Calculated properties

DD-RSH-CAM gives interstitial Na in FeSi-type RuSi in P213 (remark: this charge state isn't settled) a closest sodium–silicon distance, charge state +1 of 2.27 Å. r2SCAN meta-GGA predicts that an H atom (of a hydroxyl; nearest O at 0.973 and 2.28 Å; its O has Ga at 2.02 Å (which has 5 O), Zn at 2.19 Å (5 O), In at 2.34 Å (4 O)) at interstitial H (charge -1; as a hydroxyl; nearest metals Zn at 2.6 Å, Ga at 2.6 Å, In at 2.8 Å, Ga at 2.9 Å and Zn at 3.3 Å) in amorphous InGaZnO_x (In/Ga/Zn molar ratio 3/2/1) (remark: such values missed their lab check, which had only other elements; a learned potential made the glass; metals trap two of the electrons, and in HSE06 such forms are almost never as stable as charge +1; includes a lasting rearrangement of the glass) has an electric quadrupole coupling constant C_Q of the ²H nucleus of 0.278 MHz and a quadrupolar asymmetry parameter ηQ of 0.01. HSE06 ΔSCF on r²SCAN+rVV10 geometries predicts that an Al atom (in AlCl2; bonded to 2 Cl, and to 2 F of the surface) of reacted AlCl3 (split into AlCl2 (on Al and F) and Cl (on Al)) on AlN(0001) with 3/4 ML of F (1 ML = one per top-layer Al atom) (coverage 1.00 per nm²) (remark: its lab check passed, but had no case like this; the slab has an unscreened polarization field; the slab's own field lowers the top's lines by roughly 0.55 eV against the substrate's; other products may be lower) has an Al 2p3/2 core-level shift with respect to the substrate line of 2.53 eV. PBE0-D3(BJ)//ωB97X-D3(BJ) predicts that gas-phase negative ion formation via e⁻ + InH3(PH3) → InH2(PH3)⁻ + H (remark: not checked against measurements) has a thermodynamic energy threshold E_thr at 0 K of 1.80 eV. r²SCAN on HSE06 geometries predicts that the As_Si–V_Si center in 4H-SiC (4H polytype, charge -1, spin 1, on the quasi-cubic site of Si and the quasi-cubic site of Si, about C1 symmetry, nucleus: Si with 4 C at 1.83 to 1.90 Å, 1.83 Å from the atom with the most spin, the higher in isotropic coupling's size of 2 such) has a spin density integrated over the atom's Voronoi cell of 0.003 electrons. LAK with a full core hole on r²SCAN geometries predicts that the mean spectrum of 8 random O atoms in amorphous In-Ga oxide (In:Ga = 3:1) (defect-free, quenched sample 3, 1 eV broadening, energy scale calibrated to ZnO's measured peak) (remark: such values missed their lab check; a learned potential made the glass) has a photon energy at which the O K-edge absorption cross section first reaches 0.25 Mb of 531.72 eV, a center of gravity of the O K-edge absorption from 528 to 548 eV of 538.24 eV, a X-ray absorption peak energy Ep (O K edge, 1st of 2 peaks) of 533.7 eV and a hν at the 2nd of 2 O K-edge absorption maxima of 538.3 eV. HSE06 hybrid DFT predicts that V_Ga–2H near the a-Al2O3/a-InGa3Zn2O8 interface (2.2 Å into the amorphous InGa3Zn2O8 from interface 1) (remark: one site in one model; this method missed its lab check) has an A_iso(17O) of the atom with the highest spin population, q = +2 of -52.9 MHz. optB88-vdW//rev-vdW-DF2 gives the cleavage of surface-bound AlF into adsorbed Al and F atoms on the Al-terminated (110) facet of Al3Ti (remark: this method puts whole depositions too far uphill) a ΔE of reaction with adsorbates at infinite separation of 0.32 eV. ωB97X-D3(BJ) predicts that gaseous RuCpCl(CO)2 (name: dicarbonylchloro(cyclopentadienyl)ruthenium) has a net Hirshfeld charge on the Ru atom of 0.33 e, a sum of Hirshfeld atomic charges over the C5H5 ligand of 0.07 e, a net Hirshfeld charge on the Cl atom of -0.37 e and a sum of the C and O Hirshfeld charges in each carbonyl ligand of -0.01 e. DLPNO-CCSD(T)/CBS//B3LYP-D4 plus ωB97M-V/SMD solvation gives the aqueous oxidation of the Ge-Si bond of Ge(SiH3)(OH)2-SiH3 (a cluster model of SiGe) by HO2⁻ (3 further explicit waters, etchant at 1 mol/L, multistep oxidation) (remark: this method missed its lab check) a G(reactant complex) − G(separated reactants) at 25 °C of 26.3 kJ/mol, a Gibbs free energy at 25 °C of adduct intermediate Int1 referenced to the infinitely separated reactants of 15.2 kJ/mol, a Gibbs energy of the second transition state relative to the separated reactants (Si-O forms and Ge-O breaks, 25 °C) of 26.6 kJ/mol, a Gibbs energy of the second intermediate relative to the separated reactants (with the bond whole, 25 °C) of 10.1 kJ/mol, a ΔG‡ for Ge-Si bond cleavage via TS3 measured from the separated reactants at 25 °C of 14.3 kJ/mol and a Gibbs energy of the third intermediate relative to the separated reactants (with the bond broken and nothing in its place, 25 °C) of -12.5 kJ/mol. r2SCAN meta-GGA gives polar orthorhombic Hf0.5Zr0.5O2 whose cation sites are 6.25% Y and 6.25% Ga, with 3.12% of the O sites vacant to compensate (stress-free, one quasi-random Hf14Zr14Y2Ga2O62 cell, uniform polarization reversal through the tetragonal structure) (remark: not checked against measurements; the tetragonal structure is distorted) a polarization reversal barrier of 44.0 meV per formula unit, an end-point energy difference of the switching path (final minus initial) at fixed dopant arrangement of 39.1 meV per formula unit and a Ps = ΔP/2 along the c axis of 38.9 μC cm⁻². transition-state theory on HSE06-D3(BJ)//r²SCAN+rVV10 predicts that MoCl5 adsorbed on a full inhibitor layer of acetylacetone (enol) (bound by Hacac + OH* → C5H7O2* + H2O; 3.6 per nm²), less one molecule per cell, on amorphous Al2O3 with 7.2 OH per nm² (1.11 nm² cell) (remark: not checked against measurements; a better pose may have been missed; one patch of a glass that a learned potential made; the adsorbed precursor has a lower state, perhaps behind a barrier; the slab has a lower form; with estimated vibrations) has an Arrhenius activation energy of molecular desorption at 400 °C of 0.60 eV, a log10 of the first-order rate constant for molecular desorption in s⁻¹ at 250 °C of 10.8, a log10 of the first-order rate constant for molecular desorption in s⁻¹ at 400 °C of 12.1 and a log10 of the first-order rate constant for molecular desorption in s⁻¹ at 550 °C of 12.9. LAK + defect scattering theory predicts that interstitial Rh in Rh2Si in Pnma (remark: not checked against measurements; a host atom left its site as it relaxed; may depend on the cell's size; another form has nearly the same energy) has an orientationally averaged specific residual resistivity (dilute limit) of 106 μΩ cm per at.%. rev-vdW-DF2 gives the band of the Ge-C stretch of CH3 bonded to Ge (mixed with the motion of the slab's own bonds; one mode per cell) at the reacting site after the step SiH3CH3(g) → SiH3* + CH3* (at the two atoms of one dimer (bare Ge and bare Ge)) on otherwise H-terminated Si(001)-2×1 (2.4 nm² cell) (remark: the product may have lower forms) an avg. bond length (stretching bonds) of 1.983 Å. RPBE//r²SCAN+rVV10 gives the reaction H(g) → H(surface) on Al(110) slab, initially bare, with H surface coverage of 8.9 atoms per square nanometre (0.90 nm² cell) (remark: r2SCAN+rVV10 missed its lab check; a rebuilt layer, which a real surface needn't reach) a mean energy of reaction for building up this coverage from zero of -2.18 eV. r²SCAN+rVV10 predicts that the reaction Si-CH3 + HF → Si-F + CH4 of one molecule with one Si-CH3 bond in amorphous organosilicate dielectric (SiCOH) averaging 0.33 methyl groups per silicon atom (simulated as Si30C10O55H30) (at one 1.83 Å bond picked for a low product, with the attacked Si bonded to 3 O and 1 C, and the leaving C to 3 H and 1 Si at angles of 110°, 111° and 112° to the bond) (remark: this method missed its lab check on reaction energies; the glass is a bond-switching model) has a Gibbs free energy of reaction at 25 °C with the byproduct released to the gas phase and each gas at 1 bar of -1.61 eV, a Gibbs free energy of reaction at 400 °C with the byproduct released to the gas phase and each gas at 1 bar of -1.57 eV and a Gibbs free energy of reaction at 900 °C with the byproduct released to the gas phase and each gas at 1 bar of -1.49 eV.